Th diffusion along the coincidence interface of Ir(111) with N-terminated wurtzite AlN(000-1), matched at 4:3 surface cells, rotated by 30°, AlN strained by 1% and 1% by r2SCAN (remark: this method missed its lab check; an idealized interface) => migration barrier of the pair of substitutional Th and a vacancy on Ir sites (along [-101]) 3.24 eV, migration barrier of the pair of substitutional Th and a vacancy on Ir sites (along [1-21]) 3.24 eV